Computed values

Crystal & Symmetry & System & Theory & Remark & Result \\
\hline
Sc$_{4}$Ru$_{3}$Si(110) surface & No. 123 & d$_{slab}$ = 11.4 Å & optB88-vdW & - & work function φ 4.4 eV \\
LaIr2SnSb & P4/nmm & (100) surface, 8.8 Å film & LDA & doubtful: it includes the strain energy of another functional's geometry & surface formation energy 1.2 J/m2 \\
BaAl2S4 & I422 & (100) surface, 11.5 Å film & HSEsol+SOC & - & ionization potential 6.8 eV \\
Zr$_{3}$Ag$_{5}$(110) surface & No. 123 & d$_{slab}$ = 11.8 Å & HISS & - & density of electronic states g(E) within roughly 0.2 eV on either side of the Fermi level 0.464 states/eV per atom \\
SrLaRh$_{2}$N$_{2}$ & No. 115 & neutral interstitial nitrogen, 24-atom simulation cell, with respect to the elemental phases & LDA & doubtful: it includes the strain energy of another functional's geometry & energy of formation 0.4 eV \\
VWGe4 & C2/m & (110) surface, 12.2 Å film & LDA & - & work function φ 5.1 eV \\
TaAu$_{2}$Cu(110) surface & No. 123 & d$_{slab}$ = 8.2 Å & BLYP & - & density of electronic states g(E) within roughly 0.2 eV on either side of the Fermi level 0.693 states/eV per atom \\
Ti2RuSi2 & P4/mbm & - & PET-OMat-S (machine-learned potential) & - & enthalpy of formation -0.8 eV per atom \\